Q: What does HSEsol+SOC give for RbMgSb (P4/nmm, No. 129)?
A: The calculated smallest direct gap is 1.482 eV and the hole mass (harmonic mean over directions) is 0.450 m_e.

As measured, Ca3N2 (α, anti-bixbyite, Ia-3) has a band gap of 1.55 eV.
Q: What does TASK give for Ca3N2 (R-3c)?
A: The calculated smallest direct gap is 2.335 eV.

Q: What does DFT-PBEsol give for a (010)-oriented surface of SrSnS2 (P21/m, No. 11) (4.1 Å thick layer)?
A: The calculated smallest direct gap is 1.958 eV.

Q: What does r²SCAN+rVV10 give for a (11-20)-oriented surface of In4AlN2As3 (R3m, No. 160) (3.9 Å thick layer)?
A: The calculated smallest direct gap is 1.880 eV.

Experiment gives bulk AgAlSe2 (chalcopyrite, I-42d) a band gap of 2.55 eV.
Q: What does HSEsol give for the (11-20) surface of AgAlSe2 (P3m1) (3.7 Å film)?
A: The calculated smallest direct gap is 3.383 eV.

Task: estimate the DFT-HSE06 result for the (110) surface of MgZn2Te3 (C2221) (5.9 Å film).
Answer: calculated smallest direct gap 3.132 eV

Q: What does HSEsol give for a (010)-oriented surface of Cs2BeO2 (C2/m, No. 12) (5.9 Å thick layer)?
A: The calculated smallest direct gap is 2.916 eV.

Task: estimate the HSEsol result for the (110) surface of Hg2SeTe (I-42d) (6.7 Å film).
Answer: calculated smallest direct gap 1.316 eV

Q: What does optPBE-vdW give for an atomically thin sheet of ordered Hf0.4Zr0.4Ti0.2Se2 (Cm, No. 8) (layer number N = 1)?
A: The calculated smallest direct gap is 0.233 eV.

Task: estimate the HSE12s result for Cs2RbI3 (Immm).
Answer: calculated smallest direct gap 4.801 eV and hole mass (harmonic mean over directions) 1.396 m_e

Task: estimate the DFT-HSE06 result for Pb3S2Se (P21/m, No. 11).
Answer: calculated smallest direct gap 0.850 eV

Task: estimate the r²SCAN+rVV10 result for a (001)-oriented surface of PbAl2TiO6 (C2/c, No. 15) (5.5 Å thick layer).
Answer: calculated smallest direct gap 3.492 eV

Task: estimate the sX-LDA result for a (11-20)-oriented surface of AlBN2 (R3m, No. 160) (4.3 Å thick layer).
Answer: calculated smallest direct gap 2.039 eV

Q: What does HSEsol give for a (10-11)-oriented surface of CaHfO3 (R-3, No. 148) (9.1 Å thick layer)?
A: The calculated smallest direct gap is 4.964 eV.

Task: estimate the DFT-HSE06 result for a (010)-oriented surface of Cs2SrZn2Se4 (C2/m, No. 12) (8.4 Å thick layer).
Answer: calculated smallest direct gap 2.234 eV

Q: What does HISS give for a (010)-oriented surface of Hf2N2O (P21/m, No. 11) (6.8 Å thick layer)?
A: The calculated smallest direct gap is 3.571 eV.

Q: What does HISS give for a (11-20)-oriented surface of SrCaNI (R-3m, No. 166) (3.9 Å thick layer)?
A: The calculated smallest direct gap is 2.226 eV.

Q: What does HSEsol give for a (010)-oriented surface of ordered Ga0.2Al0.8P0.8As0.2 (Cm, No. 8) (5.8 Å thick layer)?
A: The calculated smallest direct gap is 1.240 eV.

Q: What does r²SCAN+rVV10 give for a (110)-oriented surface of NaCaCoH6 (F-43m, No. 216) (9.8 Å thick layer)?
A: The calculated smallest direct gap is 2.265 eV.

Q: What does DFT-r2SCAN give for a (11-20)-oriented surface of MgPb2Sn2S5 (R3m, No. 160) (8.0 Å thick layer)?
A: The calculated smallest direct gap is 1.766 eV.

Task: estimate the DFT-HSE06 result for a (110)-oriented surface of Cu2HgGeSe2Te2 (Fmm2, No. 42) (8.9 Å thick layer).
Answer: calculated smallest direct gap 0.503 eV

In experiments on bulk TlCl (Pm-3m), the smallest direct gap is 3.42 eV.
Q: What does DFT (LDA) give for a (110)-oriented surface of TlCl (Fm-3m, No. 225) (11.2 Å thick layer)?
A: The calculated smallest direct gap is 1.983 eV.

Q: What does HSE12 give for an atomically thin sheet of SbSe2 (C2/m, No. 12) (2L)?
A: The calculated smallest direct gap is 2.126 eV.

Q: What does TPSS give for a (11-20)-oriented surface of ordered Ga0.4Al0.6P (R3m, No. 160) (7.7 Å thick layer)?
A: The calculated smallest direct gap is 1.650 eV.